DFT results

Crystal  Space group  Method  Ni 3d contribution to N(EF) in states per eV per Ni atom  Rh 4d contribution to N(EF) in states per eV per Rh atom  Sb 5s contribution to N(EF) in states per eV per Sb atom  Sb 5p contribution to N(EF) in states per eV per Sb atom
monoclinic nickel rhodium antimonide (Ni2RhSb)  C2/m  DFT-r2SCAN  0.92  0.81  0.036  0.23